DFT results

Within PET-OMat-S (machine-learned potential), the Ru-Co-Pt-Ni compound Ru₂CoPtNi₂ (#99) is found to have a single-crystal elastic constant C44 of 147.9 GPa, a Poisson's ratio (Voigt–Reuss–Hill average) of 0.282, a longitudinal wave speed c_L in a polycrystal of 5.404 km s⁻¹, a transverse acoustic velocity v_T in polycrystalline form of 2.975 km s⁻¹ and a Debye temperature from elastic wave velocities of 424.4 K.

zirconium arsenide (Zr₅As₄) (#193) was studied in PET-MAD-S 1.6 (machine-learned potential), where its single-crystal elastic constant C44 equals 57.05 GPa, its Poisson's ratio (Voigt–Reuss–Hill average) equals 0.286, its longitudinal wave speed c_L in a polycrystal equals 5.278 km s⁻¹, its transverse acoustic velocity v_T in polycrystalline form equals 2.891 km s⁻¹ and its Debye temperature from elastic wave velocities equals 359.8 K.

the Ni-Ir-Co compound Ni₆IrCo (#123) was studied in MACE-MPA-0 (machine-learned potential), where its single-crystal elastic constant C44 equals 137.6 GPa, its Poisson's ratio (Voigt–Reuss–Hill average) equals 0.306, its longitudinal wave speed c_L in a polycrystal equals 5.868 km s⁻¹, its transverse acoustic velocity v_T in polycrystalline form equals 3.104 km s⁻¹ and its Debye temperature from elastic wave velocities equals 457.9 K.

the Cd-Sc-Pd-Ni compound CdScPdNi (#216) was studied in PBEsol, where its single-crystal elastic constant C44 equals 62.15 GPa and its Poisson's ratio (Voigt–Reuss–Hill average) equals 0.409.